| Crystal | Space group | Method | Result |
|---|---|---|---|
| RbTiSe2S | P-1 | r²SCAN+rVV10 | abs(C_Q) for Ti 19.4 MHz; frequency of the uppermost Ti NQR line 4.12 MHz; V_zz(S) 1.51 ×10²¹ V/m²; (V_xx − V_yy)/V_zz at the S site 0.59; abs(C_Q) for S 2.53 MHz; frequency of the uppermost S NQR line 1.34 MHz |
| C15H20BrNO3 | P21 | r²SCAN+rVV10 | abs(C_Q) for Br 553 MHz; frequency of the uppermost Br NQR line 277 MHz |
| ThCo2SiC | Cmcm | r2SCAN meta-GGA | abs(C_Q) for Co 28.7 MHz; frequency of the uppermost Co NQR line 6.13 MHz; V_zz(Si) 1.22 ×10²¹ V/m²; (V_xx − V_yy)/V_zz at the Si site 0.93; V_zz(C) -1.97 ×10²¹ V/m²; (V_xx − V_yy)/V_zz at the C site 0.61 |
| SrZrSiO5 | C2/c | r2SCAN meta-GGA | abs(C_Q) for Zr 77.8 MHz; frequency of the uppermost Zr NQR line 22.9 MHz; V_zz(Si) -0.72 ×10²¹ V/m²; (V_xx − V_yy)/V_zz at the Si site 0.75 |
| CaMg2Ge | P4/nmm | r2SCAN meta-GGA | abs(C_Q) for Ge 31.9 MHz; frequency of the uppermost Ge NQR line 5.32 MHz |
| Pd6Cu2Zn | C2/m | r2SCAN meta-GGA | abs(C_Q) for Zn 5.79 MHz; frequency of the uppermost Zn NQR line 1.64 MHz |
| Tl3InSb2Se6 | C2/m | r²SCAN+rVV10 | abs(C_Q) for Sb 4.01 MHz; frequency of the uppermost Sb NQR line 1.14 MHz |
| RbMgCrCl6 | P312 | r²SCAN+U+rVV10 | abs(C_Q) for Mg 0.969 MHz; frequency of the uppermost Mg NQR line 0.291 MHz; V_zz(Cr) 0.086 ×10²¹ V/m²; (V_xx − V_yy)/V_zz at the Cr site 0.00; abs(C_Q) for Cr 0.310 MHz; frequency of the uppermost Cr NQR line 0.155 MHz |
| K2HI2O6Cl | Pca21 | r2SCAN meta-GGA | abs(C_Q) for Cl 11.4 MHz; frequency of the uppermost Cl NQR line 5.71 MHz |
| ZrCuSi2 | I4/mmm | r2SCAN meta-GGA | abs(C_Q) for Cu 8.17 MHz; frequency of the uppermost Cu NQR line 4.09 MHz |
| LuHPo | P-6m2 | r2SCAN meta-GGA | abs(C_Q) for H 0.023 MHz; frequency of the uppermost H NQR line 0.018 MHz; V_zz(Po) 22.8 ×10²¹ V/m²; (V_xx − V_yy)/V_zz at the Po site 0.00 |
| C14H16N2O6Zn | P-1 | r²SCAN+rVV10 | abs(C_Q) for Zn 13.0 MHz; frequency of the uppermost Zn NQR line 3.76 MHz |